At the r2SCAN+rVV10 level, the reaction O-H* + SiH3(NSi2H6) → O-SiH2(NSi2H6)* + H2 on a-SiO2 with an OH site density of 4.1 sites/nm² (1.45 nm² supercell) (remark: one patch of a glass that a learned potential made; the slab has a lower form) shows a product-state length of the newly formed Si–O bond of 1.66 Å and a product-state length of the newly formed H–O bond of 0.97 Å.